{"formula": "Nb2O6SrTa2", "sg": "P4/mmm, #123", "xc": "r²SCAN", "nearest neighbours (Ta–O) [Å]": 2.03, "nearest neighbours (Nb–O) [Å]": 2.08, "nearest neighbours (Sr–O) [Å]": 2.81}
{"formula": "C12H12F3NO3S", "sg": "P1, #1", "xc": "r2SCAN+rVV10", "mean electron mass [electron masses]": 8.10}